Calculated properties

| compound | space group | theory | result |
|---|---|---|---|
| BaSrAu2Sn2 | Imm2 | PBEsol | avg. distance from Sr to its 12 NNs 3.520 Å |
| SrEuMg2Bi4 | Cmcm | PBEsol | avg. distance from Sr to its 12 NNs 3.582 Å |
| SrCaIrGaO6 | Cm | r2SCAN | avg. distance from Sr to its 12 NNs 2.763 Å; avg. distance from Ca to its 12 NNs 2.755 Å |